Computed values

r2SCAN+SOC predicts that lithium substituting for silver (Li<sub>Ag</sub>) in CaAg<sub>2</sub>In<sub>5</sub> (Immm, no. 71) (1 in every 6 substituted) (remark: doubtful: it includes the strain energy of another functional's geometry) has a substitution energy E<sub>sub</sub> of -0.33 eV. r2SCAN+SOC predicts that bismuth substituting for silicon (Bi<sub>Si</sub>) (next to 6 Pt and 3 Zr) in Zr<sub>3</sub>Pt<sub>4</sub>Si<sub>4</sub> (C2/m, no. 12) (1 in every 12 substituted) (remark: doubtful: it includes the strain energy of another functional's geometry) has a substitution energy E<sub>sub</sub> of 3.25 eV. PBEsol+DMFT gives Tb2NiAs2 (P63/mmc) a largest persistent d-electron local moment in the paramagnet of 0.028 Bohr magnetons and a max. d-shell μ<sub>inst</sub> of 0.962 Bohr magnetons. PBEsol+DMFT gives CuAu-I-type PtMn a largest persistent d-electron local moment in the paramagnet of 3.763 Bohr magnetons and a max. d-shell μ<sub>inst</sub> of 3.894 Bohr magnetons. PBEsol gives CrCo5Ga4 (P4/mmm) a wavenumber of the lowest-lying optical phonon at the Brillouin zone centre (negative if imaginary) of 83.24 1/cm. HSE06 gives a neutral silicon vacancy defect (Vac<sub>Si</sub>) (next to 2 Ge and 2 Si) in Ge<sub>5</sub>Si<sub>3</sub> (P-4m2, no. 115) (32-atom simulation cell) a calculated electronic gap between occupied and empty levels of 0.000 eV. EAM (force field) gives the (110) AgCu<sub>2</sub> surface (I4/mmm, no. 139) (slab thickness = 3.8 Å) a surface formation energy of 1.20 J/m2. PBEsol+DMFT gives CrMn<sub>2</sub>Ni<sub>5</sub> (I4/mmm, no. 139) a largest persistent d-electron local moment in the paramagnet of 2.863 Bohr magnetons and a max. d-shell μ<sub>inst</sub> of 3.210 Bohr magnetons. r2SCAN+SOC gives iodine substituting for tellurium (I<sub>Te</sub>) (site 1 of 4) in Cd<sub>3</sub>STe<sub>2</sub> (P1, no. 1) (1 in every 8 substituted) (remark: doubtful: it includes the strain energy of another functional's geometry) a substitution energy E<sub>sub</sub> of 0.58 eV. HSE12+SOC gives the (111) NbRh<sub>3</sub> surface (Pm-3m, no. 221) (slab thickness = 4.4 Å) an average DOS within approximately ±0.2 eV of the Fermi level of 0.633 states/eV per atom. HSE06 gives the (100) FrK<sub>2</sub>CrO<sub>4</sub> surface (I-42m, no. 121) (slab thickness = 15.9 Å) a maximum atom-resolved spin moment of 0.854 Bohr magnetons. HSE06 predicts that a neutral titanium vacancy defect (Vac<sub>Ti</sub>) (site 1 of 3) in HfZrTi<sub>3</sub>N<sub>5</sub> (I4mm, no. 107) (50-atom supercell, referenced to the pure elements) (remark: doubtful: it includes the strain energy of another functional's geometry) has a ΔE<sub>f</sub> of 1.93 eV. AM05 predicts that selenium substituting for chlorine (Se<sub>Cl</sub>) in Na<sub>3</sub>InCl<sub>6</sub> (R-3, no. 148) (1 in every 18 substituted) (remark: doubtful: it includes the strain energy of another functional's geometry) has a substitution energy E<sub>sub</sub> of 2.76 eV. r2SCAN predicts that Sc<sub>3</sub>As<sub>2</sub>Te (P6<sub>3</sub>/mmc, no. 194) has an average DOS within approximately ±0.4 eV of the Fermi level of 0.299 states/eV per atom. PBEsol gives a (010) film of MnB4 (about 11 Å thick) (remark: doubtful) a magnetic moment per atom of 0.07 μ_B/atom. LDA predicts that a neutral hydrogen vacancy defect (Vac<sub>H</sub>) in Cu<sub>2</sub>PtC<sub>6</sub>N<sub>8</sub>H<sub>6</sub> (P-3m1, no. 164) (69-atom simulation cell) has a net spin magnetization integrated over the cell of 1 Bohr magnetons and a maximum atom-resolved spin moment of 0.384 Bohr magnetons. BEEF-vdW predicts that the (110) surface of Sc2RuZn2 (I4/mmm) (6.8 Å film) (remark: doubtful: it includes the strain energy of another functional's geometry) has a surface formation energy of 1.29 J/m2. r2SCAN predicts that Ga3AlB3N7 (R3m) has an enthalpy of formation of -0.69 eV/atom. PBEsol gives the (100) YPt<sub>2</sub>Cu<sub>2</sub> surface (I4/mmm, no. 139) (slab thickness = 3.7 Å) (remark: doubtful) an average DOS within approximately ±0.2 eV of the Fermi level of 0.554 states/eV per atom. HISS predicts that LaYbS3 (Cmcm) has an average DOS within approximately ±0.4 eV of the Fermi level of 0.518 states/eV per atom. PET-OMat-S (machine-learned potential) predicts that MgCoO<sub>3</sub> (R-3, no. 148) has a V/N of 9.6 Å3/atom. PBEsol gives a neutral platinum antisite on the lanthanum site (Pt<sub>La</sub>) in La<sub>2</sub>Pt<sub>4</sub>SnSi<sub>3</sub> (P-4m2, no. 115) (30-atom simulation cell) an average DOS within approximately ±0.4 eV of the Fermi level of 0.466 states/eV per atom. r2SCAN predicts that the (001) β-Mn-type Mo<sub>3</sub>Al<sub>2</sub>C surface (slab thickness = 6.8 Å) has an average DOS within approximately ±0.2 eV of the Fermi level of 0.631 states/eV per atom. When Mo (phase not stated) is measured, the mean surface energy is 2.63 J/m² (at melting point, in vacuum, zero creep). r2SCAN gives the (001) A15 molybdenum surface (slab thickness = 5.6 Å) a surface formation energy of 3.14 J/m2. BLYP predicts that Rh4LiSn7 (P1) (middle pair) (remark: doubtful: it includes the strain energy of another functional's geometry) has a defect pairing energy (negative when pairing is favourable) of 0.042 eV. vdW-DF2 gives a neutral silicon antisite on the platinum site (Si<sub>Pt</sub>) in Nb<sub>2</sub>PtSi<sub>2</sub> (P4/mbm, no. 127) (30-atom supercell, referenced to the pure elements) (remark: doubtful: it includes the strain energy of another functional's geometry) a ΔE<sub>f</sub> of 2.47 eV. HISS predicts that a neutral sulfur vacancy defect (Vac<sub>S</sub>) in a sheet of GeS (germanium(II) sulfide) (32-atom simulation cell) has a calculated widest gap in the density of states around E<sub>F</sub> of 1.912 eV and a calculated electronic gap between occupied and empty levels of 1.912 eV. PBEsol gives Rb<sub>2</sub>OsO<sub>4</sub> (I-42m, no. 121) a mean electronic dielectric constant ε<sub>∞</sub> of 2.496 and an orientationally averaged refractive index in the long-wavelength limit of 1.580. HSE06 predicts that CsNa2CuS2 (I4/mmm) has a calculated band gap of 3.21 eV. HSE06 gives the (11-20) RbGaPH surface (P3m1, no. 156) (slab thickness = 7.9 Å) a calculated E<sub>g</sub> (direct) of 2.373 eV. r2SCAN+SOC predicts that a neutral Ga vacancy (site 3 of 4) in Ga2Al2N3As (P1) (32-atom cell, from the pure elements) (remark: doubtful: it includes the strain energy of another functional's geometry) has a ΔE<sub>f</sub> of 0.35 eV. PET-OMat-S (machine-learned potential) gives the (10-10) TiCu<sub>2</sub> surface (P6<sub>3</sub>/mmc, no. 194) (slab thickness = 4.2 Å) a surface formation energy of 1.71 J/m2.